gaseous OsOCl2⁻ (doublet, anion of: dichlorooxoosmium) was studied in ωB97X-D3(BJ), where its Hirshfeld charge on the Os atom equals 0.01 e, its Hirshfeld charge on the O atom equals -0.35 e, its Hirshfeld charge on each Cl atom equals -0.33 e, its Hirshfeld spin population on the Os atom equals 0.72, its Hirshfeld spin population on the O atom equals 0.22 and its Hirshfeld spin population on each Cl atom equals 0.03.
gaseous OsO⁻ (quartet, anion of: osmium monoxide) was studied in ωB97X-D3(BJ), where its Hirshfeld charge on the Os atom equals -0.54 e, its Hirshfeld charge on the O atom equals -0.46 e, its Hirshfeld spin population on the Os atom equals 2.62 and its Hirshfeld spin population on the O atom equals 0.39.
gaseous OsMe4⁻ (doublet, anion of: tetramethylosmium) was studied in ωB97X-D3(BJ), where its Hirshfeld charge on the Os atom equals 0.15 e, its least positive Hirshfeld charge on one methyl ligand equals -0.36 e, its most positive Hirshfeld charge on one methyl ligand equals -0.22 e, its Hirshfeld spin population on the Os atom equals 0.81, its lowest Hirshfeld spin population on one methyl ligand equals 0.02 and its highest Hirshfeld spin population on one methyl ligand equals 0.08.
gaseous OsO4⁺ (doublet, cation of: osmium tetroxide) was studied in ωB97X-D3(BJ), where its Hirshfeld charge on the Os atom equals 1.15 e, its least positive Hirshfeld charge on one O atom equals -0.08 e, its most positive Hirshfeld charge on one O atom equals 0.03 e, its Hirshfeld spin population on the Os atom equals -0.12, its lowest Hirshfeld spin population on one O atom equals -0.07 and its highest Hirshfeld spin population on one O atom equals 0.83.
gaseous OsO3⁺ (doublet, cation of: osmium trioxide) was studied in ωB97X-D3(BJ), where its Hirshfeld charge on the Os atom equals 1.19 e, its Hirshfeld charge on each O atom equals -0.06 e, its Hirshfeld spin population on the Os atom equals 0.73 and its Hirshfeld spin population on each O atom equals 0.09.